RuNiGaAl (space group Pmmm) | optB86b-vdW | density of electronic states g(E) within roughly 0.2 eV on either side of the Fermi level 0.323 states/eV per atom | average electron speed at the Fermi level 5.094 10⁵ m/s | directionally averaged bare plasma frequency 4.770 eV | direction-averaged ρλ 15.02 10⁻¹⁶ Ω m²